## TiC (Fm-3m, #225), Si randomly substituted for Ti, 24% of Ti sites, equivalent to 12.0 per 100 total lattice sites
GGA-PBEsol results
typical nearest-neighbour Si–Si separation: 2.99 Å
typical separation of Si from its nearest Ti neighbour: 2.97 Å
typical separation of Si from its nearest C neighbour: 2.04 Å
typical nearest-neighbour Ti–Ti separation: 2.97 Å
typical separation of Ti from its nearest C neighbour: 2.12 Å
typical nearest-neighbour C–C separation: 2.91 Å